| compound | symmetry | method | remark | maximum zone-center phonon frequency (no LO-TO splitting) [cm^-1] |
|---|---|---|---|---|
| MnSn3O | Pm-3m, cubic | MACE-MPA-0 (machine-learned potential) | without LO-TO splitting | 165 |